SiH$_{3}$Cl* → SiH$_{3}$* + Cl* on Ru/Si-terminated CsCl-type RuSi(110) with 14.4 Si/nm² preadsorbed, 0.97 nm² of surface per periodic cell; rev-vdW-DF2; d$_{TS}$(Si-Cl), breaking bond: 2.36 Å; imaginary frequency of the transition state (magnitude, rigid slab): 241 cm-1; net Bader charge on the adsorbate in the activated complex: -0.28 e; ZPE difference between transition state and initial state: -0.04 eV
SiH$_{3}$Cl(ads) → SiH$_{3}$(ads) + Cl(ads) on Si-terminated tetragonal WSi$_{2}$(112), CH$_{3}$-precovered at 4.8 nm⁻², 1.24 nm² of surface per periodic cell; rev-vdW-DF2 (remark: the barrier may be too high, as the path starts above the reactants' lowest state; the surface itself rearranges; the layer rearranges into a higher form than its reference, and a lower one may exist; DFT didn't follow the whole path); d$_{TS}$(Si-Cl), breaking bond: 2.34 Å; imaginary frequency of the transition state (magnitude, rigid slab): 47 cm-1; net Bader charge on the adsorbate in the activated complex: -0.34 e; ZPE difference between transition state and initial state: -0.04 eV